Simulation summary

We ran PBEsol on ordered Hg<sub>0.2</sub>Zn<sub>0.8</sub>S<sub>0.8</sub>Te<sub>0.2</sub> in R3m, rhombohedral and found that its formation energy from the elements is -0.56 eV atom⁻¹.
We ran PBEsol on Co2NiAl2 in R3m and found that its formation energy from the elements is -0.36 eV atom⁻¹.
We ran r²SCAN+rVV10 on HgBe<sub>3</sub>STe<sub>3</sub> in Amm2, orthorhombic and found that its formation energy from the elements is -0.47 eV atom⁻¹.
When BeZn3Te3S in Cm is calculated with r2SCAN, the formation energy from the elements is -0.63 eV atom⁻¹.
We ran PBEsol on FrCuS in Cmcm and found that its formation energy from the elements is -0.72 eV atom⁻¹.
We ran WC on In<sub>2</sub>AsBi in I-42d, tetragonal and found that its formation energy from the elements is -0.06 eV atom⁻¹.
When YLu<sub>3</sub>Sb<sub>2</sub>S<sub>2</sub> in Cm, monoclinic is calculated with HSE06, the formation energy from the elements is -1.61 eV atom⁻¹.
We ran PBEsol on TlAlPAs in Cc and found that its formation energy from the elements is -0.15 eV atom⁻¹.
We ran r2SCAN on BaSiN<sub>2</sub> in Cmce, orthorhombic and found that its formation energy from the elements is -1.37 eV atom⁻¹.
When MgMo<sub>2</sub>Si<sub>2</sub> in P4/mbm, tetragonal is calculated with PBEsol, the formation energy from the elements is -0.37 eV atom⁻¹.
When ScAuS<sub>2</sub> in P3m1, trigonal is calculated with r2SCAN, the formation energy from the elements is -1.26 eV atom⁻¹.
We ran LDA on Nb<sub>3</sub>Mo<sub>4</sub> in R3m, rhombohedral (remark: doubtful: it includes the strain energy of another functional's geometry) and found that its formation energy from the elements is -0.08 eV atom⁻¹.
When EuAg<sub>3</sub>Ga in I4mm, tetragonal is calculated with HSE06 (remark: doubtful: it relaxed to a cell whose proportions differ from the given one's by over 8%), the formation energy from the elements is -0.21 eV atom⁻¹.
We ran r2SCAN on Mg<sub>3</sub>Ag<sub>2</sub>In in P4/mmm, tetragonal and found that its formation energy from the elements is -0.18 eV atom⁻¹.
We ran PBEsol on SrCo<sub>2</sub>Ge<sub>2</sub> in I4/mmm, tetragonal and found that its formation energy from the elements is -0.47 eV atom⁻¹.
We ran LDA on ordered WNbGe<sub>1.5</sub>Si<sub>2.5</sub> in P4mm, tetragonal and found that its formation energy from the elements is -0.36 eV atom⁻¹.
We ran WC on TaVSn2 in Imm2 (remark: doubtful: it includes the strain energy of another functional's geometry) and found that its formation energy from the elements is 0.03 eV atom⁻¹.
When LaLu<sub>3</sub>Te<sub>4</sub>F<sub>4</sub> in Imm2, orthorhombic is calculated with r²SCAN+D3(BJ)-ATM, the formation energy from the elements is -2.77 eV atom⁻¹.
When ordered Hg<sub>0.25</sub>Zn<sub>0.75</sub>Se<sub>0.25</sub>Te<sub>0.75</sub> in Amm2, orthorhombic is calculated with r²SCAN+D4, the formation energy from the elements is -0.47 eV atom⁻¹.
We ran HSE06 on In<sub>3</sub>Ga<sub>3</sub>NAs<sub>5</sub> in Pmm2, orthorhombic and found that its formation energy from the elements is -0.23 eV atom⁻¹.
We ran HSE06 on Cs2K2OAt2 in I4/mmm and found that its formation energy from the elements is -1.47 eV atom⁻¹.
When LaAgF<sub>4</sub> in P4/mmm, tetragonal is calculated with PET-MAD-S 1.6 (machine-learned potential), the formation energy from the elements is -3.35 eV atom⁻¹.
We ran r²SCAN+D3(BJ)-ATM on Ti<sub>3</sub>Ir<sub>2</sub>AgGaAl<sub>2</sub> in Amm2, orthorhombic and found that its formation energy from the elements is -0.66 eV atom⁻¹.
When ordered In<sub>0.4</sub>Ga<sub>0.6</sub>As<sub>0.8</sub>Sb<sub>0.2</sub> in Cm, monoclinic is calculated with LDA, the formation energy from the elements is -0.23 eV atom⁻¹.